DFT results

gaseous WF5(SH)⁺, doublet, cation of: pentafluoro(sulfanyl)tungsten | ωB97X-D3(BJ) | zero-point energy 0.578 eV | highest harmonic wavenumber 2696 cm-1
otherwise bare Ge(001)-(2×1), reaction BH2* → BH* + H* (decomposition of an adsorbed fragment; the group's H moves to a surface Ge atom that is three or more bonds from its site, and its B atom bonds to a surface Ge atom that is two bonds from its site) at the two atoms of one dimer (Ge-BH2 and Ge-H), 2.56 nm² cell | rev-vdW-DF2//r²SCAN+rVV10 (remark: not checked against measurements; a state with two lone dangling bonds may have a lower, spin-polarized form; the surface rearranged as it relaxed) | reaction energy 0.60 eV
CH3CH2CH2CH3 adsorbed on the (010) surface of NiSi with mixed Ni/Si termination (lattice parameters b < a < c) | optB88-vdW//rev-vdW-DF2 (remark: the same calculation in rev-vdW-DF2 missed its lab check) | adsorption energy (negative if bound) -0.49 eV | formation energy (against CH4(g) and H2(g)) 1.47 eV
an isolated pair of neutral Ni and Rb atoms, lowest electronic state found, classical scattering by the repulsive part of the potential, by centre-of-mass energy | scalar-relativistic r²SCAN (remark: not checked against measurements) | momentum-transfer cross section (at 100 eV) 3.69 Å² | momentum-transfer cross section (at 300 eV) 2.36 Å² | momentum-transfer cross section (at 1000 eV) 1.34 Å² | momentum-transfer cross section (at 3000 eV) 0.691 Å²
CaPdCd (#62), r2SCAN structure, axes b < a < c | HSE06 hybrid DFT | ballistic conductance per area (across the (111) plane) 0.523 ×10¹⁵ S/m²
dissociation of an isolated RuCl2(OH) molecule into RuCl(OH) and Cl⁻ upon capture of a free electron | B2GP-PLYP-D3(BJ)//ωB97X-D3(BJ) (remark: not checked against measurements; a ground state's spin is unsure) | thermochemical threshold energy at 0 K -0.90 eV
supported Co_3 cluster on bare WC(0001), W-terminated, lowest form found, unreacted with the surface | r²SCAN+rVV10 (remark: this method missed its lab check) | binding energy per atom against isolated adatoms (positive if bound) 0.06 eV | energy to detach one atom as an isolated adatom 0.34 eV | binding energy per atom against free atoms (positive if bound) 4.50 eV
the reaction Ti(NH3)CpCl3* → Ti(NH3)CpCl2* + Cl* on N/Ti-terminated TiN(100) | rev-vdW-DF2 (remark: this method missed its lab check) | activation barrier from the adsorbed reactant 0.56 eV
loss of O⁻ from gaseous PO2(OH)⁻ to give PO(OH) | ωB97M-V//ωB97X-D3(BJ) (remark: not checked against measurements) | dissociation energy at 0 K 4.68 eV
TaN(100) (cubic, clean, distorted), C atom (in CH3In; bonded to 3 H and In) of reacted InMe3 (split into CH3In (on Ta) and 2 × CH3 (on Ta)), coverage 0.65 per nm² | r²SCAN+rVV10 (remark: the thin slab distorts; the surface is metastable, as it has a lower form; other products may be lower) | bond length C-H 1.09 Å | bond length C-In 2.16 Å | height above the adsorbate-free surface's top heavy atom 4.3 Å
gaseous Ru(allyl)⁺, triplet, cation of: (allyl)ruthenium | PBE0-D3(BJ)//ωB97X-D3(BJ) (remark: the singlet is spin-contaminated, so the true gap is probably about twice this) | electronic energy of the singlet relative to the triplet 0.40 eV
amorphous SiO2 with 4.1×10¹⁴ OH/cm², reaction C2H3O2* + H2 → AcOH + H* at a full inhibitor layer of acetic acid (bound by AcOH + OH* → C2H3O2* + H2O; 3.4 per nm²), 1.45 nm² cell | r²SCAN+rVV10 (remark: one patch of a glass that a learned potential made; the slab has a lower form) | Bader charge of the reacting Si atom at the transition state 3.28 e
AlN(10-10) with NH2 and H coadsorbed one per site on all first-layer Al and N atoms respectively, band of the C-H stretch of CH3 bonded to N (the highest in wavenumber of 3 such; one mode per cell) at the reacting site after the step N-H* + Hf(NEtMe)4 → N-Hf(NEtMe)3* + HNEtMe, 0.9 nm² cell | DFT (PBEsol) (remark: the product may have lower forms) | harmonic wavenumber 3051 cm-1
isolated Au adatom on Mo(110) | transition-state theory on PBEsol with r²SCAN+rVV10's prefactor (remark: the same calculation in r2SCAN+rVV10 missed its lab check on barriers) | rate per path of hopping in the easiest direction (25 °C) 6.7e+07 s⁻¹ | rate per path of hopping in the easiest direction (100 °C) 4.3e+08 s⁻¹ | rate per path of hopping in the easiest direction (250 °C) 3.5e+09 s⁻¹ | rate per path of hopping in the easiest direction (400 °C) 1.1e+10 s⁻¹
tetragonal GeO2, As replacing O, in the growth that favours it most, with chemical potentials relative to the elements of -0.07 eV for As and -2.7 eV for O | r²SCAN with HSE06 band edges (remark: not checked against measurements) | formation energy with Fermi level at valence band top (charge +2) 1.43 eV | formation energy with Fermi level at valence band top (charge +1) 3.80 eV | formation energy with Fermi level at valence band top (charge 0) 6.40 eV | formation energy with Fermi level at valence band top (charge -1) 9.98 eV
gas-phase dissociation Fe(C2Me2)(CO)3 → Fe(C2Me2)(CO)2 + CO, C2Me2: 2-butyne | r²SCAN-D4//ωB97X-D3(BJ) (remark: not checked against measurements; the double hybrid and the other functionals disagree) | bond dissociation energy at 0 K 1.89 eV